{"compound": "step Si3H8* + Cl* → SiH3SiH2SiH2* + HCl* on Si-terminated NbSi2(10-12) at a pre-existing Cl coverage of 9.1 per nm²", "system": "1.53 nm² cell", "method": "harmonic transition-state theory on optB88-vdW//rev-vdW-DF2", "remark": "the same calculation in rev-vdW-DF2 missed its lab check on clean surfaces' barriers; the surface itself rearranges; an adsorbed state may be short-lived; it may split as it lands; the layer rearranges into a higher form than its reference, and a lower one may exist; the layer has a lower arrangement that the search missed; the barrier may be too high, as the path starts above the reactants' lowest state; the search may have missed a lower arrangement of the layer; may include a further rebuilding of the surface", "log10 of the forward rate constant in site⁻¹ s⁻¹ at 200 °C and unit coverages": -15.8, "log10 of the forward rate constant in site⁻¹ s⁻¹ at 300 °C and unit coverages": -11.0, "log10 of the forward rate constant in site⁻¹ s⁻¹ at 400 °C and unit coverages": -7.7}
{"compound": "gallium arsenide", "system": "gallium-site platinum, charge +1, spin 1, about Cs symmetry, nucleus: As with 1 Pt at 2.44 Å and 3 Ga at 2.47 to 2.48 Å, 2.44 Å from the atom with the most spin", "method": "HSE06", "remark": "the ground state is unsure; sensitive to the k-mesh; the isotropic part lacks core polarization; in a test radical the isotropic part was over 25% off the all-electron value", "Fermi contact hyperfine constant of ⁷⁵As [MHz]": 105, "⁷⁵As anisotropic hyperfine constant b (A∥ = a + 2b) [MHz]": 37.2}
{"compound": "Ga vacancy holding 3 added H near the Al2O3-on-GaN(0001) interface", "system": "0.8 Å into the GaN from interface 1, the Ga face, (0001), of GaN against Al2O3", "method": "r2SCAN", "remark": "one site in one model; shallow levels aren't counted", "charge state with the lowest formation energy at every Fermi level in the GaN gap [e]": 0.00}
{"compound": "the gas-phase dissociation WF6(thf)⁺ (in loosely held pieces) → WF5(thf) + F⁺", "system": "thf: tetrahydrofuran", "method": "ωB97M-V//ωB97X-D3(BJ)", "remark": "not checked against measurements", "ΔE_diss(0 K) [eV]": 11.84}
{"compound": "HfZrO4", "space_group": "Pc", "system": "Al on Hf's site next to W on Hf's site, polar orthorhombic phase, Hf and Zr in alternate (001) planes, charge 0, spin 1/2, about C1 symmetry, nucleus: Zr with 7 O at 2.01 to 2.35 Å, 3.46 Å from the atom with the most spin", "method": "PBEsol on HSE06 geometries", "spin density integrated over the atom's Voronoi cell [electrons]": 0.007}
{"compound": "amorphous ternary oxide containing gallium and zinc in a mole ratio of 5 to 1", "system": "O atom (bonded to 2 Ga and 1 Zn at 1.81 to 1.98 Å), defect-free, quenched sample 5", "method": "r2SCAN with semicore states", "remark": "such values missed their lab check; a learned potential made the glass", "¹⁷O quadrupolar coupling constant C_Q [MHz]": 6.08}
{"compound": "3C-silicon carbide", "system": "silicon-site phosphorus next to a vacant silicon site, 3C polytype, charge -1, spin 1, about Cs symmetry, nucleus: Si with 4 C at 1.82 to 1.92 Å, 1.82 Å from the atom with the most spin, mean of 2 alike", "method": "r2SCAN on HSE06 geometries", "remark": "the isotropic part lacks core polarization", "²⁹Si Fermi contact term [MHz]": 11.9, "A_dip(²⁹Si) (A∥ = A_iso + 2A_dip) [MHz]": -0.43}
{"compound": "a Si dangling bond (backed by two Si and one O) near the interface of HfSiO4 on Si(001)", "system": "0.6 Å into the Si from interface 2, the lower (001) face of Si against HfSiO4, total charge 0, reaction: Si-H + H′2 → Si-H′ + HH′", "method": "HISS", "remark": "one path at one site in one model; the same calculation in HSE06 missed its lab check", "initial-state energy relative to the isolated neutral passivated site and gas-phase H2 [eV]": 0.16, "ETS − [E(neutral passivated site) + E(H2, gas)] [eV]": 2.37, "product-state energy referenced to the isolated neutral passivated defect and gaseous H2 [eV]": 0.17}
{"compound": "gaseous Se(SiMe3)", "system": "name: (trimethylsilyl)selenium", "method": "binary-encounter-Bethe (BEB) theory on G0W0 levels//ωB97X-D3(BJ)", "remark": "not checked against measurements", "total electron impact ionisation cross-section at 10 eV [Å²]": 0.277, "total electron impact ionisation cross-section at 12 eV [Å²]": 1.27, "total electron impact ionisation cross-section at 15 eV [Å²]": 3.42, "total electron impact ionisation cross-section at 20 eV [Å²]": 7.78, "total electron impact ionisation cross-section at 30 eV [Å²]": 13.5, "total electron impact ionisation cross-section at 50 eV [Å²]": 17.3}
{"compound": "splitting of surface-bound CH3CCH into surface-bound CH3CC and H on the Al/Ni-terminated (110) face of NiAl already carrying 5.3 Al(CH3) adsorbates per square nanometer", "system": "0.94 nm² cell", "method": "rev-vdW-DF2", "remark": "this method missed its lab check on clean surfaces' barriers; the layer rearranges into a higher form than its reference, and a lower one may exist", "activation energy from the adsorbed reactant [eV]": 1.69, "Ea of the reverse step, with the products adsorbed apart as the reference [eV]": 1.25, "change in transition-state energy from the clean surface, with both energies relative to the gas [eV]": 0.60}
{"compound": "titanium at the coincidence-lattice interface between the (111) face of Ir and the (001) face of TiN", "system": "one solute atom per 1.02 nm², matched at 16:11 surface cells, rotated by 4.3°, TiN strained by 3.6% and 0.3%", "method": "r2SCAN", "remark": "this method missed its lab check; an idealized interface, with no sites tried inside the TiN", "Rice-Wang strengthening energy per solute atom (positive = strengthening, negative = embrittling), solute remaining on the Ir surface [eV]": -0.20, "work of separation with solute minus that without, per area (solute on the Ir side of the fracture) [J/m^2]": -0.03}
{"compound": "third transition state in the aqueous cleavage of the Ge-Ge bond of Ge(GeH3)(OH)F-GeH3 (a cluster model of germanium) by HF", "system": "3 further explicit waters, etchant at 1 mol/L, associative path; at this point: H transfer", "method": "ωB97M-V/SMD//B3LYP-D4", "IAO atomic charge at the Ge centre [e]": 1.44, "IAO-derived partial atomic charge on the Ge being displaced [e]": -0.19}